Calculated properties

Q: What does scalar-relativistic Hartree-Fock give for an isolated pair of neutral H and Cs atoms (lowest electronic state found, head-on collision, by centre-of-mass energy) (remark: not checked against measurements)?
A: The internuclear separation at closest approach for E = 1000 eV is 0.2142 angstrom and the internuclear separation at closest approach for E = 3000 eV is 0.1138 angstrom.

Task: estimate the HSE result for nitrogen substituting for oxygen in amorphous In<sub>2</sub>O<sub>3</sub> (at an O site originally bonded to In at 2.10 Å, In at 2.18 Å, In at 2.21 Å, In at 2.22 Å, Fermi level at the conduction band minimum, against ½N2 and ½O2) (remark: a learned potential made the glass; not checked against measurements, and a related check on crystals missed; one site in one model).
Answer: energy required to form the defect in charge state +1 4.51 eV and energy required to form the defect in charge state -1 4.32 eV

Task: estimate the r2SCAN+rVV10 result for the reaction O-[C4H12NSi]* + Zr(NMe2)4 → O-Zr(NMe2)3* + [C4H12NSi]NMe2* (Zr(NMe2)4 = tetrakis(dimethylamido)zirconium) at a full inhibitor layer of bis(dimethylamino)dimethylsilane (bound by SiMe2(NMe2)2 + H* → SiC4H12N* + C2H7N; 2.3 per nm²), less one molecule per cell, on hydroxylated monoclinic ZrO<sub>2</sub>(-111) facet bearing 4.5 bridging OH groups per square nanometer (1.33 nm² cell) (remark: an unconfirmed saddle).
Answer: net Bader charge of the reacting O atom at the TS -1.34 e, net Bader charge of the reacting Si atom at the TS 2.94 e, net Bader charge of the reacting Zr atom at the TS 2.43 e and net Bader charge of the reacting N atom at the TS -1.42 e

Q: What does ωB97X-D3(BJ) give for gaseous Ta((CH3)3CNH)(N(CH3)2)3(NH2)?
A: The molecular dipole moment is 0.46 D.

Task: estimate the r2SCAN-D4//ωB97X-D3(BJ) result for the process GaBr(g) + e⁻ → Ga(g) + Br⁺(g) + 2e⁻ (remark: not checked against measurements).
Answer: E<sub>th</sub> (thermochemical, 0 K) 16.06 eV

Q: What does LAK on r2SCAN geometries give for a Ga atom (bonded to 4 O; 3.71 Å from the defect) at an O vacancy holding one H (charge +1; as H on metal; the missing O was bonded to 2 In and 1 Ga; nearest metals Ga at 1.8 Å, In at 2.2 Å, In at 3.0 Å, Ga at 3.7 Å and Ga at 3.7 Å) in amorphous InGaZnO4 (remark: such values missed their lab check; a learned potential made the glass)?
A: The quadrupole interaction constant C_Q of the ⁷¹Ga nucleus is -9.4 MHz.

Task: estimate the HSE result for the N<sub>Si</sub>–Sn<sub>Si</sub> pair in Si (charge 0, spin 1/2, about C3v symmetry, nucleus: Si with 1 N at 1.87 Å and 3 Si at 2.36 to 2.43 Å, 3.61 Å from the atom with the most spin, mean of 3 alike) (remark: the isotropic part lacks core polarization).
Answer: ²⁹Si A-tensor principal component of least magnitude 1.43 MHz, median-magnitude eigenvalue of A(²⁹Si) 6.18 MHz and largest-magnitude principal component of A(²⁹Si) 6.92 MHz

Q: What does RPA+rSE@PBEsol//r2SCAN+rVV10 give for acetic acid adsorbed on hydroxylated monoclinic HfO2(-111), with 2.3 terminal OH and 2.3 bridging OH per nm² (coverage 0.76 per nm², intact) (remark: not checked against measurements; at best metastable, as a reacted form is lower in r2SCAN+rVV10)?
A: The adsorption energy, defined as E(adsorbate/surface) − E(surface) − E(free adsorbate) is -1.60 eV.

Q: What does RPBE-D3//r2SCAN+rVV10 give for MeNHNH2 adsorbed on hydroxylated α-Al2O3(0001), with 15.3 bridging OH per nm² (coverage 0.73 per nm², intact) (remark: not checked against measurements)?
A: The adsorption energy, defined as E(adsorbate/surface) − E(surface) − E(free adsorbate) is -0.72 eV.

Task: estimate the rev-vdW-DF2 result for CHCHCCHCO/Cu(111) (remark: this method missed its lab check).
Answer: formation energy w.r.t. CH<sub>4</sub>(g) + H<sub>2</sub>O(g) + H<sub>2</sub>(g) 7.97 eV

Task: estimate the detailed balance with unit sticking on RPBE//rev-vdW-DF2 result for SiBr2 adsorbed on Si-terminated NbSi2(10-12) (remark: the same calculation in rev-vdW-DF2 missed its lab check on binding energies).
Answer: log₁₀ of the desorption rate coefficient in s⁻¹ at 200 °C 4.2, log₁₀ of the desorption rate coefficient in s⁻¹ at 300 °C 6.4 and log₁₀ of the desorption rate coefficient in s⁻¹ at 400 °C 7.9

Task: estimate the LDA result for wurtzite-type ZnO with beryllium substituted on 25% of the cation sites ((0001) film at -1% biaxial strain, one quasi-random Zn36Be12O48 cell, single domain) (remark: not checked against measurements).
Answer: stiffness coefficient C11 259 GPa, stiffness coefficient C12 146 GPa, stiffness coefficient C13 126 GPa, stiffness coefficient C33 285 GPa and stiffness coefficient C44 50 GPa

Q: What does HSE06 ΔSCF on r2SCAN+rVV10 geometries give for a C atom (bonded to 2 H, O and C) of intact adsorbed EtOH on clean AlN(10-10) slab (coverage 1.08 per nm²) (remark: its lab check passed, but had no case like this; at best metastable, as a reacted form is lower)?
A: The BE(C 1s) relative to E<sub>vac</sub> of the surface prior to adsorption (single-line experimental calibration) is 292.44 eV.

Q: What does RPBE + defect scattering theory give for a Cl<sub>i</sub> center in WSi<sub>2</sub> [No. 139] (remark: not checked against measurements; only the initial slope, as a whole at.% may add far less)?
A: The isotropic average of the dilute-limit defect resistivity per at.% is 48.3 μΩ cm per at.%.

Task: estimate the r2SCAN + transition-state theory with a kT/h prefactor result for regular Hf–O bond near the interface between amorphous In<sub>2</sub>O<sub>3</sub> and amorphous HfO<sub>2</sub> on top of it (2.0 Å into the amorphous HfO2 from interface 1, total charge 0, reaction: Hf-O + H2 → Hf-H + H-O) (remark: one path at one site in one model; an end point may not be fully relaxed; the path dips below its end; the products have a lower arrangement; not checked against measurements).
Answer: log10 of the backward rate constant in s⁻¹, including ZPE correction, at 125 °C 8.5 and log10 of the backward rate constant in s⁻¹, including ZPE correction, at 400 °C 10.5

Q: What does r2SCAN+rVV10 with PBEsol's Born charges and ε∞ give for a (001) superlattice of rutile TiO2 and SnO2 (5 and 1 cation planes in turn, stress-free, space group Cmcm, the ideal rutile cell's axes a ≤ b, single domain at 0 K and fixed strain) (remark: this method missed its lab check; the rutile cell can't hold a distortion that may lower it; undoped rutile TiO2 comes out much too soft)?
A: The smallest eigenvalue of the static dielectric tensor is 98.6, the principal static dielectric constant ε<sub>2</sub> (ε<sub>1</sub> ≤ ε<sub>2</sub> ≤ ε<sub>3</sub>) is 209 and the maximum principal static relative permittivity is 261.

Task: estimate the r2SCAN ΔSCF on r2SCAN+rVV10 geometries result for a C atom (in CH3Al; bonded to 3 H and Al) of the adsorbed product of the step O-H* + O-AlMe2* → (O)2AlMe* + CH4 (earlier: AlMe3 monomer binds at O-H and loses Me as CH4) on non-crystalline SiO<sub>2</sub> carrying 4.1 OH per nm² of surface (coverage 0.69 per nm²) (remark: its lab check passed, but had no case like this; one small patch, and a learned potential made the glass; the surface is metastable, as it has a lower form; the product may have lower forms).
Answer: BE(C 1s) relative to E<sub>vac</sub> of the surface prior to adsorption (single-line experimental calibration) 290.13 eV

Task: estimate the r2SCAN+rVV10//rev-vdW-DF2 result for the reaction dmpd* + O* → CH3C(CH)CHC(CH2)CH3* + OH* on Ru(10-15) (dmpd: 2,4-dimethylpentadienyl) (remark: not checked against measurements).
Answer: reaction energy with each species adsorbed separately 0.74 eV

Q: What does RPBE ΔSCF on r2SCAN+rVV10 geometries give for an N atom (bonded to 3 F, and to Ir of the surface) of intact adsorbed NF3 on 0.25 ML O(fcc)/Ir(111)-(2×2) (coverage 0.98 per nm²) (remark: not checked against measurements; at best metastable, as a reacted form is lower)?
A: The nitrogen 1s core-electron binding energy shift (ΔCEBE) from N bonded to 3 F in gaseous NF<sub>3</sub>, after addition of the work function of the surface without adsorbate is -3.48 eV.

Task: estimate the HSE result for an As<sub>Ga</sub> center in CuAu-I ordered InGaAs<sub>2</sub> (an ordered alloy, in its lowest form at each charge) (remark: a charge isn't stable at this strain; not checked against measurements).
Answer: defect level E(+1/0) − E<sub>v</sub>, hydrostatic strain with ΔV/V₀ = +1.5% 0.542 eV and thermodynamic transition level ε(+1/0) relative to the valence band maximum under +2% biaxial strain in the (001) plane 0.537 eV

Task: estimate the CCSD(T)//ωB97X-D3(BJ) result for the electron-induced dipolar dissociation of gaseous SiO<sub>2</sub> into O⁻ and SiO⁺ (remark: not checked against measurements).
Answer: E<sub>th</sub> (thermochemical, 0 K) 14.51 eV

Q: What does LDA give for HfO<sub>2</sub> (Pbcn, SG 60) with tin at 25% of cation sites (stress-free, one quasi-random Hf24Sn8O64 cell) (remark: not checked against measurements)?
A: The shortest axis of the pseudocubic unit cell is 4.859 angstrom, the intermediate pseudocubic lattice parameter is 5.151 angstrom and the longest cell edge in the pseudocubic setting is 5.646 angstrom.

Q: What does CCSD(T)//ωB97X-D3(BJ) give for the reaction SiHFClBr(g) → SiHClBr(g) + F(g) (remark: not checked against measurements)?
A: The 0 K bond dissociation energy is 6.62 eV.

Task: estimate the transition-state theory on r2SCAN+rVV10 result for the reaction OH* + BuPO3H2 → O2P(OH)Bu* + H2O (BuPO3H2 = butylphosphonic acid) on non-crystalline Ta<sub>2</sub>O<sub>5</sub> with 4.7 surface OH groups per square nanometer (1.27 nm² cell, gas at 10 Pa) (remark: this method missed its lab check on sticking probabilities; a higher saddle may lie on the way; a lower path may exist; one patch of a glass that a learned potential made; the slab has a lower form; with estimated vibrations).
Answer: common logarithm of the net per-site reaction rate in s⁻¹ at 150 °C, competition from other reactions ignored 1.1, common logarithm of the net per-site reaction rate in s⁻¹ at 250 °C, competition from other reactions ignored 3.9, common logarithm of the net per-site reaction rate in s⁻¹ at 350 °C, competition from other reactions ignored 4.2 and common logarithm of the net per-site reaction rate in s⁻¹ at 450 °C, competition from other reactions ignored 4.2